Simulation summary

[DD-PBE0 on HSE06 geometries] hafnon (hafnium silicate), Vac_O–N_O complex, charge +2, spin 1/2, about Cs symmetry, nucleus: Hf with 6 O at 2.00 to 2.21 Å and 1 N at 2.26 Å, 2.26 Å from the atom with the most spin: net spin on the atom (in its Voronoi cell) = -0.012 electrons
[LC-ωPBE-D3(BJ)/SMD//B3LYP-D4] the aqueous cleavage of the Si-O bond of Si(OSiH3)2(OH)-OSiH3 (a cluster model of SiO2) by HF with HCl, 3 further explicit waters, etchant at 1 mol/L, its parts already together, an alternative to the lowest path found, associative path (remark: this method missed its lab check; a structure keeps a stray imaginary mode): Gibbs energy barrier at 25 °C (largest rise from the reactants or any minimum reached first) = 69.1 kJ/mol
[r²SCAN on HSE06 geometries] InGaZnO4 (P2/m), S on O's site, Ga and Zn ordered in rows, charge +3, spin 1/2, on the O site with 3 In and 1 Zn at a mean 2.12 Å, about C1 symmetry, nucleus: In with 6 O at 2.14 to 2.23 Å, 4.22 Å from the atom with the most spin (remark: this charge is never the stable one): quadrupole coupling eQVzz/h of ¹¹⁵In = 173 MHz, net spin on the atom (in its Voronoi cell) = 0.008 electrons
[optB88-vdW//rev-vdW-DF2] elementary step AlHI2* → AlI2* + H* at the Al/Ir-terminated (110) surface of IrAl (remark: this method puts whole depositions too far uphill; a bond is so stretched that an adsorbate may be little more than its pieces): reaction energy (each species adsorbed separately) = -0.06 eV
[ωB97M-V//ωB97X-D3(BJ)] gas-phase dissociative electron attachment e⁻ + ZrCl4(NMe3) → ZrCl3(NMe3) + Cl⁻ (remark: not checked against measurements): thermochemical threshold energy at 0 K = 1.07 eV
[HSE06 hybrid DFT] diamond cubic silicon (Fd-3m, No. 227), O_i–H_i complex, charge 0, spin 1/2, about Cs symmetry, nucleus: Si with 1 O at 1.65 Å and 3 Si at 2.33 to 2.35 Å, 4.47 Å from the atom with the most spin (remark: this charge is never the stable one; probably depends on the cell's size; the isotropic part lacks core polarization): isotropic ²⁹Si hyperfine coupling a = -17.6 MHz, axial ²⁹Si hyperfine coupling b (A∥ = a + 2b) = -0.69 MHz
[rev-vdW-DF2] CH2NC adsorbed on Ni-terminated δ-Ni2Si(100) (axes b < a < c) (remark: this method missed its lab check): formation energy (against CH4(g), NH3(g) and H2(g)) = 3.27 eV
[CCSD(T)//ωB97X-D3(BJ)] loss of F⁻ from IrH2F2 on gas-phase electron attachment to leave neutral IrH2F (remark: not checked against measurements): thermochemical threshold energy at 0 K = 0.77 eV
[LAK on r²SCAN geometries] amorphous In-Ga-Zn-O (In:Ga:Zn = 2:2:1), O atom (bonded to 3 In at 2.08 to 2.14 Å), sample 5, generated by quenching, no defect introduced (remark: such values missed their lab check; a learned potential made the glass): quadrupole coupling C_Q of ¹⁷O = 5.67 MHz
[HSE06 on r²SCAN geometries] amorphous In-Ga-Zn-O (In:Ga:Zn = 2:1:1), In atom (bonded to 6 O; to 5 O without the defect; 2.57 Å from the defect) at interstitial H (charge +1; as a hydroxyl; nearest metals Zn at 2.4 Å, In at 2.6 Å, Zn at 2.6 Å, Ga at 2.7 Å and In at 2.8 Å) (remark: such values missed their lab check, which had only other elements; a learned potential made the glass; includes a lasting rearrangement of the glass; the sign means little, as η is near 1): quadrupole coupling C_Q of ¹¹⁵In = 156 MHz
[rev-vdW-DF2] XeF2 adsorbed on Mo(110), with half a layer of O in threefold hollows (2×1), coverage 0.89 per nm², reacted: split into Xe (unbound) and 2 × F (on Mo), 2 Xe-F bonds opened: shortest bond from adsorbate F to surface Mo = 2.11 Å
[r²SCAN+rVV10//rev-vdW-DF2] the reaction tmeda* → CH3N(CH3)CH2CHN(CH3)CH3* + H* on Ni(111), tmeda: tetramethylethylenediamine (remark: the same calculation in rev-vdW-DF2 missed its lab check): activation barrier from the adsorbed reactant = 0.75 eV, energy of the transition state relative to the gas-phase reactant = -1.17 eV
[PBE0-D3(BJ)//ωB97X-D3(BJ)] gaseous IrO2Cl2, name: dichlorodioxoiridium (remark: not checked against measurements; the double hybrid and the other functionals disagree): vertical ionization energy = 10.10 eV, anion vertical detachment energy = 5.04 eV
[r²SCAN-D4//ωB97X-D3(BJ)] CF3NF2 → CF3 + NF2 (gas phase), parent molecule: pentafluoromethylamine (remark: not checked against measurements): bond dissociation energy at 0 K = 2.35 eV
[LDA on r²SCAN+rVV10 geometries] slab model of the orthorhombic Pca21 ZrO2 (001) surface (free-standing, 4 cation layers), polarization along c, 1 OH⁻ adsorbed on the positive surface and 1 H⁺ on the negative surface per 27 Å² cell (remark: not checked against measurements; rough, as the bare film leaves this phase): energy change from the bare film (per pair of charges put on the faces, taking up H2O, negative if favorable) = -1.587 eV
[r²SCAN + T-matrix and Boltzmann transport] germanium-I, point defect Ni_i, neutral defects at 1e20 cm⁻³ (remark: this method missed its lab check; rough, as an atom is too loosely held to be harmonic): lattice thermal conductivity at 300 K (with only the defect's force-constant change, as if it had no mass) = 46.1 W/(m K)
[HSE06 hybrid DFT] alpha-quartz silica, P_Si–Ge_Si complex, charge 0, spin 1/2, about C1 symmetry, nucleus: O with 1 Si at 1.61 Å and 1 Ge at 1.83 Å, 1.83 Å from the atom with the most spin (remark: this charge is never the stable one): principal ¹⁷O hyperfine value (smallest in size) = -61.1 MHz, principal ¹⁷O hyperfine value (middle in size) = -61.9 MHz, principal ¹⁷O hyperfine value (largest in size) = -154 MHz, core-polarization part of the isotropic ¹⁷O hyperfine coupling = 24.7 MHz
[rev-vdW-DF2] single magnesium solute atom on a substitutional site 4.7 Å below the (111) surface of aluminum (remark: this method missed its lab check on pure metals): substitution energy (Mg taken from solid Mg, Al returned to solid Al) = 0.06 eV
[ωB97M-V/SMD//B3LYP-D4 with 12 explicit outer waters] In(H2O)6³⁺ (aq), geometry: octahedral, multiplicity: 1: mean total intrinsic atomic orbital charge on the outer waters = 0.95 e
[B2GP-PLYP-D3(BJ)//ωB97X-D3(BJ)] gas-phase ion-pair formation e⁻ + InMe2(OPh) → InMe2⁺ + OPh⁻ + e⁻ (remark: not checked against measurements): thermochemical threshold energy at 0 K = 6.49 eV
[r²SCAN-D4//ωB97X-D3(BJ)] gas-phase reaction e + RhF6 → RhF5 + F⁺ + 2e (remark: not checked against measurements): thermochemical threshold energy at 0 K = 20.25 eV
[r2SCAN meta-GGA] HfZrO4 (Pc), interstitial N, polar orthorhombic phase, Hf and Zr in alternate (001) planes, charge +1, atom: N with 2 O at 1.41 to 1.51 Å, 1 Zr at 2.10 Å and 1 Hf at 2.17 Å, part of the defect: Bader charge of N (ground state) = -0.20 e
[ωB97M-V//ωB97X-D3(BJ)] gaseous ZrBr2, name: zirconium dibromide (remark: not a one-electron transition, so may not be a spectrum's first strong band): change in the cation's energy on relaxing from the neutral's geometry = -0.26 eV
[r2SCAN meta-GGA] amorphous In-Ga-Zn-O (In:Ga:Zn = 1:3:6), Zn atom (bonded to 4 O; 3.00 Å from the defect) at interstitial H (charge -1; as a hydroxyl; nearest metals Zn at 2.5 Å, Zn at 2.5 Å, Zn at 2.6 Å, Zn at 2.8 Å and Zn at 3.0 Å) (remark: not checked against measurements; a learned potential made the glass; it may ionize in a larger cell; metals trap two of the electrons, and in HSE06 such forms are almost never as stable as charge +1; without the cell's charged background, about 0.2 eV higher per unit of positive charge; with the core hole its sign may differ): initial-state Zn 1s binding-energy shift (relative to its element's mean in the defect-free film) = -0.26 eV, initial-state Zn 1s binding-energy shift (relative to the same atom without the defect) = -0.19 eV